DFT results

According to optB88-vdW, the (110) surface of inverse Heusler Fe2CoSi (F-43m) (7.8 Å film) (remark: doubtful: it includes the strain energy of another functional's geometry) has a surface energy σ of 2.47 J/m2.

At the DFT-HSE06 level, the (11-20) surface of SrPdSb (P-6m2) (4.5 Å film) shows a calculated energy band gap of 0.00 eV.